Simulation summary

Crystal; Symmetry; System; Functional; Remark; Surface energy per unit area [J m⁻²]
BrLaTe(001) surface; Pmmn; -; r2SCAN+D4; -; 0.08
D023-Ga3Zr(114) surface; -; -; r²SCAN; -; 1.15
BaO5PdSm2(110) surface; P4/mbm; -; r²SCAN; -; 1.49
Be2PdPt(111) surface; Fm-3m; -; GGA-PBE; -; 1.79
Li3Pb5Pd8(110) surface; Pm-3m; -; r2SCAN+rVV10; -; 0.84
BCa2Ir(10-10) surface; P-3m1; -; r²SCAN; -; 0.87
Bi3Ca2Tl3(001) surface; Pmmm; -; r2SCAN+rVV10; -; 0.51
CaN(401) surface; C2/m; -; r2SCAN+rVV10; -; 0.94
CsN3; C2/m; (201) surface; r2SCAN+rVV10; -; 0.27
BiO4Y(110) surface; C2/c; -; r2SCAN+rVV10; may be polar; 1.42
CuLa2Ni(110) surface; Fm-3m; nonmagnetic calculation; r²SCAN; -; 0.73
CsPt4Ra(111) surface; F-43m; -; r2SCAN+rVV10; -; 0.90